Calculated properties

| Formula | Symmetry | System | Theory | Remark | Surface energy [J/m^2] |
|---|---|---|---|---|---|
| SrPdAu4(21-31) surface | P-6m2, hexagonal | - | r²SCAN | - | 1.0 |
| AgZn2AlTe4(110) surface | I-4, tetragonal | - | r²SCAN | may be polar | 0.4 |
| pseudowollastonite-type SrGeO3 | C2/c | (100) surface | r²SCAN | - | 0.8 |
| SrRhBi2(170) surface | Cmcm, orthorhombic | - | r2SCAN+rVV10 | - | 0.7 |
| Pd9ZnSb2(112) surface | P4/mmm, tetragonal | - | r²SCAN | - | 1.3 |
| zinc-blende AlAs | F-43m | (311) surface | r2SCAN+rVV10 | may be polar | 1.3 |
| CsScW2O8(0001) surface | P-3m1, trigonal | - | r2SCAN+rVV10 | - | 0.3 |
| Ba5In6O14(111) surface | Cmc21, orthorhombic | - | r²SCAN | - | 0.7 |
| Zr3O3N2(010) surface | Cmcm, orthorhombic | - | r²SCAN | - | 1.2 |
| Sr6Sb3O(111) surface | Cmc21, orthorhombic | - | r2SCAN+rVV10 | - | 0.6 |
| Heusler Ru2FeSi(211) surface | - | - | PBEsol | - | 2.8 |
| NdNiPt2Si(212) surface | P4mm, tetragonal | NM calculation | r²SCAN | - | 1.6 |
| Cu6ZnFe2Ge3S12(100) surface | I-4, tetragonal | - | r²SCAN | - | 1.1 |
| LaIrGe2(131) surface | Cmcm, orthorhombic | - | r²SCAN | - | 1.1 |
| Sc3Hf4N8(20-1) surface | C2/m, monoclinic | - | r²SCAN | - | 1.4 |
| alpha-zinc pyrovanadate(001) surface | - | - | r²SCAN | - | 0.7 |